r2SCAN predicts that RbLi2P (R-3m, no. 166) has a formation energy of -0.66 eV/atom.

r2SCAN gives NaGeO6I (P312, no. 149) a formation energy of -1.16 eV/atom.

HSE06 gives SrCaPI (R3m, no. 160) a formation energy of -1.58 eV/atom.

revTPSS gives Hg2Cd2S3Te (R3m) (remark: doubtful: it includes the strain energy of another functional's geometry) a formation energy of -0.29 eV/atom.

HSE06 predicts that TiNbGe (P-62m, no. 189) (remark: doubtful: it includes the strain energy of another functional's geometry) has a formation energy of -0.67 eV/atom.

PBEsol gives YSc2Rh3 (P4/mmm, no. 123) a formation energy of -0.92 eV/atom.

WC predicts that Mo2BC (Amm2, no. 38) has a formation energy of 0.01 eV/atom.

PBEsol predicts that AgHg2Ga (R3m, no. 160) has a formation energy of 0.03 eV/atom.

vdW-DF-cx predicts that Sn3SiGe4 (Amm2, no. 38) has a formation energy of 0.08 eV/atom.

PET-OMat-S (machine-learned potential) gives Co3MoN4 (Pmn21) a formation energy of -0.04 eV/atom.

SG4 gives Ti3TaGa2N2 (P3m1, no. 156) a formation energy of -1.19 eV/atom.

SevenNet-0 (machine-learned potential) gives BaCa2Ta2O8 (R3m, no. 160) a formation energy of -2.92 eV/atom.

PET-MAD-S 1.6+D3(BJ) (machine-learned potential) predicts that Al4TeSeS2 (R3m) has a formation energy of -0.79 eV/atom.

r2SCAN+rVV10 predicts that FePt2Pd (P4/mmm, no. 123) (remark: not the ground state) has a formation energy of -0.26 eV/atom.

r2SCAN gives YCu2GeP (I4mm) a formation energy of -0.62 eV/atom.

rev-vdW-DF2 gives YInSe3 (P21/m, no. 11) a formation energy of -1.20 eV/atom.

BEEF-vdW predicts that Ag2HgSnSe3S (Cm) has a formation energy of -0.22 eV/atom.

r2SCAN gives NaSnH (P21/m, no. 11) a formation energy of -0.16 eV/atom.

WC gives Cu5Sn (F-43m, no. 216) a formation energy of 0.05 eV/atom.

PBEsol gives La3YB4S12 (Pm, no. 6) a formation energy of -1.14 eV/atom.

AM05 gives Nb2W3Cr4 (P-3m1, no. 164) (remark: doubtful: it includes the strain energy of another functional's geometry) a formation energy of 0.05 eV/atom.

r2SCAN gives Zr2MoPd (Fm-3m) a formation energy of -0.36 eV/atom.

r2SCAN+SOC predicts that In2GaAsSb2 (I-4m2) has a formation energy of -0.27 eV/atom.

LDA gives Pb3Sn3Se2Te4 (C2/m, no. 12) a formation energy of -0.34 eV/atom.

r2SCAN gives RuCo8 (I4/mmm, no. 139) a formation energy of 0.03 eV/atom.

PET-OMat-S (machine-learned potential) gives Y2CoNiSe6 (R-3, no. 148) a formation energy of -0.93 eV/atom.

BEEF-vdW predicts that B6C (R-3m) has a formation energy of -0.06 eV/atom.

r2SCAN+rVV10 gives RuNiCu (I4mm, no. 107) a formation energy of 0.20 eV/atom.

r2SCAN+SOC gives SrPbCu2As2 (P-3m1, no. 164) a formation energy of -0.47 eV/atom.

SevenNet-l3i5+D3(BJ) (machine-learned potential) predicts that AlInO2Cl2 (Pmm2, no. 25) has a formation energy of -1.89 eV/atom.

PET-OMat-S (machine-learned potential) predicts that Nb3TiC2Ge2 (P3m1, no. 156) has a formation energy of -0.64 eV/atom.

BEEF-vdW gives LaSrMgIn (F-43m, no. 216) a formation energy of -0.29 eV/atom.